Calculated properties

We ran r2SCAN+rVV10 on the band of the O-H stretch of OH bonded to Si (2 modes per cell) at the reacting site before the step O-H* + GaMe3 → O-GaMe2* + CH4 on hydroxylated α-cristobalite SiO$_2$(101) (single silanols, 4.9 OH/nm²) (1.6 nm² per periodic cell) (remark: not checked against measurements) and found that its infrared band strength per cell for out-of-plane polarisation is 8.9 km/mol.
We ran PBEsol on the band of the antisymmetric Si-C stretch of CH3 bonded to Si (mixed with the rock of CH3 bonded to Si; one mode per cell) at the reacting site after the step SiMe3(NMe2) → SiMe3* + NMe2* on p(2×2) buckled-dimer reconstruction of clean Si(100) (1.2 nm² per periodic cell) (remark: not checked against measurements; the product may have lower forms) and found that its infrared band strength per cell for out-of-plane polarisation is 0.0 km/mol.